ScTi₂W₂MoC₆ in R3m | DFT (r2SCAN) | Young's modulus: 504 GPa
ordered In₀.₈₇₅Ga₀.₁₂₅Se in R3m | DFT (r2SCAN) | Young's modulus: 30 GPa
Ba₃AuSn₃₃ in R3m | DFT (r2SCAN) | Young's modulus: 38 GPa
LuAgMg₄S₆ in Fddd | DFT (r2SCAN) | Young's modulus: 115 GPa